First-principles data

amorphous In-Zn oxide (In:Zn = 1:5), Zn atom (bonded to 3 O and 1 H; to 4 O without the defect; 1.71 Å from the defect) at an O vacancy holding one H (charge +1; as H on metal; the missing O was bonded to 4 Zn; nearest metals Zn at 1.9 Å, Zn at 2.0 Å, Zn at 2.1 Å, Zn at 3.1 Å and Zn at 3.1 Å)
functional: LAK on r2SCAN geometries
remark: such values missed their lab check; a learned potential made the glass; the sign means little, as η is near 1
quadrupole coupling C_Q of ⁶⁷Zn: -12.9 MHz

amorphous Ga-Zn oxide (Ga:Zn = 1:1), Zn atom (bonded to 4 O; 3.74 Å from the defect) at interstitial H (charge -1; as a hydroxyl; nearest metals Zn at 2.4 Å, Zn at 2.5 Å, Ga at 2.6 Å, Ga at 2.8 Å and Zn at 3.0 Å)
functional: HSE06 on r2SCAN geometries
remark: such values missed their lab check; a learned potential made the glass; metals trap two of the electrons; includes a lasting rearrangement of the glass
quadrupole coupling C_Q of ⁶⁷Zn: 17.1 MHz